Computed values

At the DFT (r2SCAN) level, the (100) surface of RhInTeO6 (P42nm) shows a surface energy σ of 1.41 J m-2.